ScGaAlN3 (P3m1), neutral Al vacancy (VAl) (site 2 of 2), 36-atom cell, from the pure elements
functional: PET-OMat-S (machine-learned potential)
formation energy: 7.32 eV

Sc3InAl2N6 (P4mm), neutral N self-interstitial (N_i), 48-atom cell, from the pure elements
functional: DFT (r2SCAN)
formation energy: 6.30 eV

RuB2 (Pmmn), neutral Ru vacancy (VRu), 24-atom cell, Ru-rich
functional: DFT (LDA)
remark: doubtful: it includes the strain energy of another functional's geometry
formation energy: 4.59 eV

Li3Au (Fm-3m), neutral Li antisite on the Au site (LiAu), 32-atom cell, Au-rich
functional: MS2
remark: doubtful: it includes the strain energy of another functional's geometry
formation energy: 2.03 eV

CoNiAl2 (Imm2), neutral Co vacancy (site 3 of 3), 24-atom cell, from the pure elements
functional: DFT-PBE
formation energy: 0.76 eV

NbP (I41md), neutral Nb-on-P antisite, under +1% of biaxial strain in the (001) plane, 36-atom cell, P-rich
functional: DFT-PBEsol
formation energy: 6.78 eV

VW2N3 (Amm2), neutral N vacancy (Vac_N) (next to 6 W), 30-atom cell, from the pure elements
functional: DFT (r2SCAN)
formation energy: 0.18 eV

SiO2 (P1), neutral O vacancy (site 6 of 8), 24-atom cell, Si-rich
functional: DFT (r2SCAN)
remark: doubtful: it includes the strain energy of another functional's geometry
formation energy: 1.17 eV

TaPtS2Se2 (P-3m1), neutral Ta vacancy (VTa), 24-atom cell, from the pure elements
functional: PBE+D3(BJ)
formation energy: 3.37 eV

B6P5N (Cm), neutral P vacancy (VP) (site 3 of 3), 36-atom cell, from the pure elements
functional: DFT (LDA)
remark: doubtful: it includes the strain energy of another functional's geometry
formation energy: 5.16 eV

Mo3WS8 (Imm2), neutral Mo self-interstitial (Mo_i), 24-atom cell, from the pure elements
functional: r2SCAN+D3(BJ)
remark: doubtful: the cells may differ in a second way, such as a distortion that only some of them made, so their differences needn't come from the stated change
formation energy: 2.37 eV

TiAg (P4/nmm), neutral Ag vacancy (VAg), 32-atom cell, Ag-rich
functional: PET-OMAD-S (machine-learned potential)
formation energy: 1.20 eV

Cd3Hg3Se2Te4 (P1), neutral Se vacancy (VSe) (site 1 of 2), 24-atom cell, from the pure elements
functional: r2SCAN+D3(BJ)
remark: doubtful: it includes the strain energy of another functional's geometry
formation energy: 1.93 eV

LiSbSn2O6 (R3), neutral Sn vacancy (VSn) (site 2 of 2), 30-atom cell, from the pure elements
functional: DFT-PBE
remark: doubtful
formation energy: 1.91 eV

SnPtS2Se2 (Pm), neutral S vacancy (VS) (next to 1 Pt and 2 Sn), 24-atom cell, from the pure elements
functional: rev-vdW-DF2
formation energy: 1.90 eV

wurtzite MgTe, neutral Te vacancy (VTe), 36-atom cell, Mg-rich
functional: MACE-MPA-0 (machine-learned potential)
formation energy: 1.93 eV

Zr3N4 (I-43d), neutral Zr vacancy, 28-atom cell, Zr-rich
functional: PET-OMat-S (machine-learned potential)
formation energy: 11.19 eV

KBi2 (Fd-3m), neutral Bi vacancy (VBi), 24-atom cell, Bi-rich
functional: DFT-PBE
remark: doubtful: the k-mesh, or the interpolation on it, may be too coarse
formation energy: 0.89 eV

MgZn3S3Te (P3m1), neutral Mg vacancy (VMg), 32-atom cell, from the pure elements
functional: DFT (r2SCAN)
remark: doubtful: it includes the strain energy of another functional's geometry
formation energy: 4.98 eV

Ti4C3N (R-3m), neutral N vacancy (VN), 32-atom cell, from the pure elements
functional: DFT-PBE
formation energy: 2.65 eV

SiGe2N4 (P21/m), neutral N vacancy (site 2 of 4), 28-atom cell, from the pure elements
functional: PET-OMat-S (machine-learned potential)
formation energy: 3.82 eV

Fe8CN (Fm-3m), neutral N vacancy, 40-atom cell, from the pure elements
functional: PET-OMat-S (machine-learned potential)
formation energy: 1.12 eV

WVS2Se2 (P3m1), neutral Se-on-S antisite (next to 3 V), 24-atom cell, from the pure elements
functional: PBE+D3(BJ)
formation energy: 0.51 eV

GaS, neutral Ga vacancy in a sheet, 36-atom cell, S-rich
functional: DFT-PBEsol
formation energy: 1.74 eV

TaC (P63mc), neutral C vacancy (VC) (site 2 of 2), 32-atom cell, Ta-rich
functional: DFT-PBEsol
formation energy: 1.43 eV

W3Ge2Si4 (I4/mmm), neutral Ge vacancy (VGe), 36-atom cell, from the pure elements
functional: DFT-PBEsol
remark: doubtful: it includes the strain energy of another functional's geometry
formation energy: 2.18 eV

Ge5SiN8 (F-43m), neutral N vacancy (VN) (next to 4 Ge), 28-atom cell, from the pure elements
functional: DFT-PBEsol
formation energy: 2.36 eV

Al4SiO8 (C2/m), neutral O self-interstitial (O_i), 26-atom cell, from the pure elements
functional: DFT-PBEsol
remark: doubtful: it includes the strain energy of another functional's geometry
formation energy: 1.91 eV

Bi2Sb2STe5 (P1), neutral Te vacancy (VTe) (site 5 of 5), 30-atom cell, from the pure elements
functional: PET-OMAD-S (machine-learned potential)
formation energy: 1.16 eV

InGaAs2 (P3m1), neutral As antisite on the In site (AsIn) (site 2 of 2), 32-atom cell, from the pure elements
functional: PET-OMat-S+D3(BJ) (machine-learned potential)
formation energy: 1.37 eV

NaNO2 (Imm2), neutral Na vacancy (VNa), 32-atom cell, from the pure elements
functional: DFT (r2SCAN)
formation energy: 4.56 eV

Nb2S3Se (P3m1), neutral S vacancy (VS) (site 1 of 3), 24-atom cell, from the pure elements
functional: PBE+D3(BJ)
formation energy: 2.81 eV